DFT results

| formula | space group | theory | photon energy at which the direct absorption coefficient reaches 10 μm⁻¹ [eV] | direct contribution to the absorption coefficient at 589 nm [per μm] | ideal solar cell efficiency for a 0.5 μm thick absorber with direct absorption only [%] |
|---|---|---|---|---|---|
| Cs2RbFeCl6 | Fm-3m | r2SCAN+U+rVV10 shifted to the HSE06 gap | 3.75 | 0.00 | 1.1 |